DFT results

Calculations on YFe2GeP (#107) with r2SCAN yield an elastic modulus c11 of 192 GPa, an elastic modulus c12 of 97.6 GPa, an elastic modulus c13 of 81.4 GPa, an elastic modulus c33 of 199 GPa, an elastic modulus c44 of 61.5 GPa and an elastic modulus c66 of 82.0 GPa. With r2SCAN, we obtain for Ta4VS8 (P63/mmc) an elastic modulus c11 of 228 GPa, an elastic modulus c12 of 60.0 GPa, an elastic modulus c13 of 34.0 GPa, an elastic modulus c33 of 134 GPa and an elastic modulus c44 of 57.1 GPa.